compound; space group; functional; bulk modulus B [GPa]
trigonal TlSrCsCl6; P312; PET-MAD-S 1.6+D3(BJ) (machine-learned potential); 13
tetragonal YTeBr; P4/nmm; DFT-PBEsol; 63
triclinic SiAsS; P-1; rVV10; 25
tetragonal AuLiNi6Pt4; I4/mmm; DFT-PBEsol; 205